{"formula": "Sc2(SeO3)3·3H2O", "sg": "R3c, rhombohedral", "xc": "DFT-r2SCAN", "Raman shift Δν̃ of the most intense peak [cm⁻¹]": 863, "area fraction of the most intense Raman line in per cent": 6, "scattering efficiency of the strongest Raman line [×10⁻⁹ per cm per sr]": 42, "summed Raman efficiency ΣS_i (all peaks) [×10⁻⁹ per cm per sr]": 650, "average electronic dielectric constant": 2.98}